| Compound | Space group | System | Method | Remark | Formation energy [eV] |
|---|---|---|---|---|---|
| tungsten tetraboride | Immm, orthorhombic | neutral H interstitial (H_i), W-rich limit, 40-atom supercell | PBEsol | - | 1.26 |
| Cd6SSe5 | P3m1, trigonal | neutral Cd vacancy defect (v_Cd) (site 6 of 6), 36-atom supercell, referenced to the pure elements | r²SCAN | doubtful: it includes the strain energy of another functional's geometry | 3.73 |
| GaAl6PAs6 | Imm2, orthorhombic | neutral interstitial Ga (Ga_i), 28-atom supercell, referenced to the pure elements | PET-OMAD-S (machine-learned potential) | - | 2.27 |
| TiRu2NbO8 | Cmm2, orthorhombic | neutral Ru vacancy defect (v_Ru) (site 1 of 2), 24-atom supercell, referenced to the pure elements | PBEsol | - | 3.55 |
| Al3InN4 | P-43m | neutral Al-on-In antisite, 32-atom cell, from the pure elements | PBE | - | -3.27 |
| Ge2Si | Cm, monoclinic | neutral Ge vacancy defect (v_Ge) (next to 1 Ge and 3 Si), Ge-rich limit, 30-atom supercell | PBE | - | 3.27 |
| Pt4GeSi3 | Pmn21 | neutral Pt vacancy (site 3 of 3), 32-atom cell, from the pure elements | LDA | doubtful: it includes the strain energy of another functional's geometry | 1.77 |
| TaW2Mo2C5 | P3m1, trigonal | neutral H interstitial (H_i), 40-atom supercell, referenced to the pure elements | PBEsol | - | -0.06 |
| WMo3S3Se5 | P3m1, trigonal | neutral Se on the Mo site (Se_Mo) (site 1 of 3), 36-atom supercell, referenced to the pure elements | PBE+D3(BJ) | - | 5.35 |
| GaAlO3 | R3c, rhombohedral | neutral O vacancy defect (v_O), 40-atom supercell, referenced to the pure elements | PBEsol | - | 5.51 |
| Sc4AlN5 | C2/m | neutral N vacancy (next to 1 Al and 5 Sc), 30-atom cell, from the pure elements | PET-OMat-S+D3(BJ) (machine-learned potential) | - | 3.84 |
| lithium hydroxide | - | neutral Li vacancy defect (v_Li) in a sheet, 24-atom supercell, referenced to the pure elements | PBE+D3(BJ) | - | 4.73 |
| Li8TiO6 | P63cm, hexagonal | neutral O vacancy defect (v_O) (next to 6 Li and 1 Ti), 30-atom supercell, referenced to the pure elements | PBEsol | - | 6.28 |
| octalithium plumbate | R-3, rhombohedral | neutral O vacancy defect (v_O), 30-atom supercell, referenced to the pure elements | SCAN | doubtful: it includes the strain energy of another functional's geometry | 3.55 |
| thortveitite-type indium disilicate | - | neutral Si vacancy defect (v_Si), 33-atom supercell, referenced to the pure elements | PBEsol | - | 15.54 |
| ScAuGe | P63mc, hexagonal | neutral Ge vacancy defect (v_Ge), 36-atom supercell, referenced to the pure elements | PET-OMAD-S (machine-learned potential) | - | 2.17 |